Computed values

| crystal | symmetry | functional | result |
|---|---|---|---|
| Ba₂Pd₄InSb₃ | P-4m2, No. 115 | r²SCAN | Ba 5d PDOS at E_F (states/eV/Ba atom) 0.56; Pd 4d PDOS at E_F (states/eV/Pd atom) 0.35; In 5s PDOS at E_F (states/eV/In atom) 0.14; In 5p PDOS at E_F (states/eV/In atom) 0.67; Sb 5s PDOS at E_F (states/eV/Sb atom) 0.055; Sb 5p PDOS at E_F (states/eV/Sb atom) 0.61 |
| Te₂Se | P6₃mc, No. 186 | r2SCAN+rVV10 shifted to the HSE06 gap | n_⊥c (λ = 589 nm) 5.67; c-axis refractive index at 589 nm 8.24 |